DFT results

[GGA-PBEsol] MnCu4Hg5 in P4/mmm, #123: average DOS within approximately ±0.2 eV of the Fermi level = 0.371 states/eV per atom, spin polarization P close to the Fermi level = -23.11 %, maximum local spin moment = 3.692 μB
[PBE0] Cs2Sr2PAs in P4mm, #99: calculated band gap = 2.40 eV
[GGA-PBEsol] HfZrO4 in Pc: volume = 11.1 Å3/atom
[r²SCAN] Na2TlFeO4 in P2/m, #10: ΔH_f = -1.45 eV atom⁻¹
[SevenNet-0 (machine-learned potential)] Ta2Ru4NiPt in P4/mmm, #123: bulk modulus = 266 GPa
[GGA-PBEsol] FeCoSi in P63/mmc: C13 = 103.8 GPa, C33 = 386.5 GPa, C44 = 40.74 GPa, maximum local spin moment = 1.897 μB, ν_VRH = 0.355, isotropic aggregate V_P = 6.495 km/s
[GGA-PBEsol] WIrCoCu in F-43m, #216 (remark: doubtful): magnetic moment per atom = 0.26 μ_B/atom
[GGA-PBEsol] ordered Hf1.5Ti0.5Pt3 in Amm2, #38: ΔH_f = -1.06 eV atom⁻¹
[GGA-PBEsol] NaBe4As3 in R-3m, #166: conduction-band effective mass = 0.32 m0
[RPA@r²SCAN] K2Li2RhO4 in C2/m, #12 (remark: doubtful: it includes the strain energy of another functional's geometry): ΔH_f = -1.52 eV atom⁻¹
[OFR2] Ta8Sn in I4/mmm, #139: average DOS within approximately ±0.2 eV of the Fermi level = 1.017 states/eV per atom
[TM] UCoGa5 in P4/mmm, #123, ε_biax = +1% in the (001) plane: calculated band gap = 0.00 eV; vs experiment: unstrained UCoGa5 (P4/mmm): band gap 0 eV (a metal, no gap)
[HSE] NiPd5Si3 in I-4m2, #119, uniaxial strain ∥ [100]: -1.5%: volume = 14.8 Å3/atom
[DFT-LDA] MgScRhPt in P-42m, #111 (remark: doubtful: it includes the strain energy of another functional's geometry): E − E(F-43m ordering) = -6.497 meV per atom
[BEEF-vdW] Pd2Ni2GeSi in P4mm: ΔH_f = -0.52 eV atom⁻¹
[PET-OMat-S+D3(BJ) (machine-learned potential)] InSeBr (indium selenide bromide) in P2_1/m, #11: lowest zone-center optical phonon frequency (negative if imaginary) = 43.63 cm⁻¹